Computed values

| Crystal | Symmetry | System | Theory | Remark | Result |
|---|---|---|---|---|---|
| Mn<sub>6</sub>Co<sub>5</sub>Ni intermetallic | Immm, #71 | (001) facet, d<sub>slab</sub> = 6.0 Å | DFT (PBEsol) | - | density of states within about 0.2 eV of the Fermi energy 1.266 states/eV per atom; highest spin moment of any atom 3.290 μ_B |
| BaSrZn<sub>2</sub>SiSn(11-20) surface | P3m1, #156 | d<sub>slab</sub> = 8.9 Å | optPBE-vdW | - | computed direct gap E<sub>g</sub>,dir 0.311 eV |
| ScHf2Si2 | P4/mbm | (100) surface, 14.0 Å film | r2SCAN+SOC | doubtful: it includes the strain energy of another functional's geometry | specific surface energy 2.19 J m-2 |
| NiAgCu4Al2 | R3m | (11-20) surface, 10.3 Å film | r2SCAN meta-GGA | - | workfunction 4.76 eV |
| TiPd<sub>5</sub>Si (titanium palladium silicide) | P4/mmm, #123 | - | r2SCAN+SOC | - | density of states within about 0.4 eV of the Fermi energy 0.536 states/eV per atom |
| SrWO<sub>4</sub> (strontium tungsten oxide) | C2/c, #15 | vanadium at the strontium position, 1 in every 4 substituted | r2SCAN meta-GGA | - | lattice parameter a 7.543 Å; lattice parameter b 11.88 Å; unit-cell parameter c 5.340 Å; ⟨d⟩ from the doped site to its 8 NNs 2.507 Å; relative change in mean atomic volume -4.313 % |
| AlGa<sub>2</sub>P<sub>2</sub>As | Pmm2, #25 | neutral gallium vacancy (VGa) (site 4 of 4), cell size N<sub>atoms</sub> = 24 | r2SCAN meta-GGA | doubtful: the cell isn't fully relaxed | total magnetization of the cell 1.595 μ_B; highest spin moment of any atom 0.241 μ_B |
| Mg<sub>4</sub>Pt<sub>2</sub>PdAu intermetallic | R-3m, #166 | neutral gold vacancy (VAu), cell size N<sub>atoms</sub> = 32 | HSE12s | - | density of states within about 0.4 eV of the Fermi energy 0.278 states/eV per atom |